DFT results

wide model 6 of the a-Ti0.50Si0.50/Si interface with B_Si in plane 3 (site 5, 4 Si in the first shell)
functional: HSE06 + SOC
segregation energy relative to the bulk: -0.88 eV
electron SBH shift: 0.285 eV

O on Hf–Nb–Hf(0001)
functional: the mean of r2SCAN and BEEF-vdW
adsorption energy E_ads of O at 1/4 monolayer: -6.44 eV
ΔE_ads(O, 1/4 → 1/2 ML): -6.08 eV
adsorption energy of oxygen on increasing the coverage from 1/2 to 1 ML: -5.47 eV
perpendicular O vibrational frequency at 1/4 ML: 452 cm⁻¹
energy of surface–subsurface layer interchange in the presence of chemisorbed O: 0.56 eV atom⁻¹